Calculated properties

With r2SCAN+rVV10, we obtain for the (-111) surface of C5H9CdClN2S3 (P-1) (ending in 3 H over H) a mean of the two principal surface stresses (tension positive) of 0.2 N/m.
Calculations on V_O in La5O2NS4 (No. 12) (Wyck. 4i, x/a = 0.5, y/b = 0, z/c = 0.09) with r2SCAN with HSE06 band edges (remark: further charges may be stable) yield a (2+/+) thermodynamic transition level above the valence band edge of 1.33 eV, a (2+/+) thermodynamic transition level below the conduction band edge of 0.95 eV, a (+/0) thermodynamic transition level above the valence band edge of 2.13 eV and a (+/0) thermodynamic transition level below the conduction band edge of 0.14 eV.